Calculated properties

compound & case & functional & remark & result \\
\hline
the reactant complex of the gas-phase protolysis Ru(EtCp)(dmpd) + HCOOH → Ru(HCOO)(dmpd) + EtCpH & singlet; EtCpH: 1-ethylcyclopentadiene, dmpd: 2,4-dimethylpentadienyl & ωB97X-D3(BJ) & - & entropy change from the isolated reactants at 298 K and 1 bar -162.7 J/(mol K); Hirshfeld charge of the first reactant fragment 0.07 e \\
the product complex of the gas-phase reaction Ru(cyclo[CHCHCHCHN])(EtCp) + Si(NH2)4 → Ru(cyclo[CHCHCHCHN])(NHSi(NH2)3) + EtCpH & singlet; second reactant: a molecular model of an amino group; surface modeled: silicon nitride; EtCpH: 1-ethylcyclopentadiene & ωB97X-D3(BJ) & - & entropy change from the isolated reactants at 298 K and 1 bar -182.9 J/(mol K); Ru–N distance for the extra bond between the two reactants 2.16 Å; order of the additional ruthenium-nitrogen bond between the two reacting species from Mayer analysis 0.47; Hirshfeld charge of the first reactant fragment 0.12 e \\
the product complex of the gas-phase protolysis Rh(CH2CHCH2)(CO)2 + PH3 → Rh(PH2)(CO)2 + CH3CHCH2 & singlet & ωB97X-D3(BJ) & - & entropy change from the isolated reactants at 298 K and 1 bar -137.5 J/(mol K); Hirshfeld charge of the first reactant fragment 0.14 e \\
the reactant complex of the gas-phase abstraction RuCl4 + CH3 → RuCl3 + CH3Cl & doublet & ωB97X-D3(BJ) & a ground state's spin is unsure & entropy change from the isolated reactants at 298 K and 1 bar -141.5 J/(mol K) \\
the product complex of the gas-phase ligand exchange MoO2Cl2 + In(CH3)3 → MoO2(CH3)Cl + In(CH3)2Cl & singlet & ωB97X-D3(BJ) & - & entropy change from the isolated reactants at 298 K and 1 bar -180.8 J/(mol K); O–In distance for the extra bond between the two reactants 2.28 Å; order of the additional oxygen-indium bond between the two reacting species from Mayer analysis 0.25; Hirshfeld charge of the first reactant fragment -0.22 e \\
product complex of the gas-phase abstraction Mo((CH3)3CN)2Cl2 + CH3 → Mo((CH3)3CN)2Cl + CH3Cl & doublet spin state & ωB97X-D3(BJ) & - & entropy change from the isolated reactants at 298 K and 1 bar -118.2 J/(mol K); Hirshfeld charge of the first reactant fragment -0.15 e; net spin population on the first reactant fragment 0.98 \\
post-reactive complex in the gas-phase reaction of Mo(OH)F$_{5}$ with H$_{2}$O to give Mo(OH)$_{2}$F$_{4}$ and HF & total electron spin 0 & ωB97X-D3(BJ) & - & entropy change from the isolated reactants at 298 K and 1 bar -158.5 J/(mol K); Hirshfeld charge of the first reactant fragment -0.04 e \\
post-reactive complex in the gas-phase reaction of RuHCl$_{3}$ with H$_{2}$ to give RuH$_{2}$Cl$_{2}$ and HCl & total electron spin 0 & ωB97X-D3(BJ) & a ground state's spin is unsure & entropy change from the isolated reactants at 298 K and 1 bar -96.7 J/(mol K) \\